Q: What does RPBE//rev-vdW-DF2 give for BN_ads → B_ads + N_ads on the (111) surface of iridium (remark: not checked against measurements)?
A: The ΔE_rxn (species adsorbed separately) is -0.35 eV.